Computed values

| Compound | Symmetry | System | Method | Remark | Result |
|---|---|---|---|---|---|
| Zr2Ti2CrN5 | I4/mmm | - | r2SCAN | - | V/N 11 Å^3/atom |
| AgCu2Al | Pmmn | (100) surface, 6.4 Å film | r2SCAN+rVV10 | - | work function 4.8 eV |
| CaP4(010) surface | P21/c | 5.2-Å-thick slab | HSE06 | - | EA 4.4 eV |
| Ba2LaNbO6 | C2/m | S substituting for O (5-fold site), 1 in 24 | r2SCAN | - | calculated largest spacing between adjacent energy levels near the Fermi level 3.334 eV; calculated E_gap (HOMO-LUMO) 3.334 eV |
| LiLuS2(101) surface | I41/amd | 9.5-Å-thick slab | r2SCAN+D3(BJ) | - | calculated minimum direct band gap 2.964 eV |
| LaPdSn2(001) surface | Cmcm | 4.6-Å-thick slab | r2SCAN | - | density of states within about 0.2 eV of the Fermi energy 0.860 states/eV per atom |
| tin sesquiselenide | P-3m1 | - | rVV10 | - | lowest zone-centre optic mode frequency (negative when imaginary) 37.48 cm⁻¹ |
| NbIr | P4/mmm | - | WC | - | density of states within about 0.2 eV of the Fermi energy 0.805 states/eV per atom; average Fermi velocity 6.239 10⁵ m/s |
| InBiS2(100) surface | P21/m | 12.5-Å-thick slab | r2SCAN+SOC | - | work function 4.7 eV |
| Ti3PdAl2(100) surface | Cmmm | 9.5-Å-thick slab | HSE06 | - | calculated E_gap 0.0 eV |
| Sc2AsTe | P63/mmc | - | HSE06 | - | calculated E_gap 0.0 eV |
| W5GeSi9 | I4mm | Nb substituting for W (site 1 of 5), 10% Nb | HSE06 | - | density of states within about 0.4 eV of the Fermi energy 0.132 states/eV per atom |
| GaAlPSb | P2/m | neutral gallium antisite on the phosphorus site (GaP), 32 atoms per supercell, pure elements as reference | r2SCAN | - | E_f 0.9 eV |
| HfNiP(010) surface | Pnma | 3.7-Å-thick slab | PBEsol | - | density of states within about 0.2 eV of the Fermi energy 0.751 states/eV per atom |
| YCo2Si2 | I4/mmm | neutral yttrium monovacancy (VY), 25-atom simulation cell | r2SCAN | - | average outward displacement of the defect's nearest neighbors -0.006 Å; displacement d_max of the most displaced host atom 0.050 Å |
| Pb4S2SeTe | R-3m | Ga substituting for Pb (next to 3 S and 3 Se), 1 in 16 | OFR2 | doubtful: it includes the strain energy of another functional's geometry | substitutional energy 1.2 eV |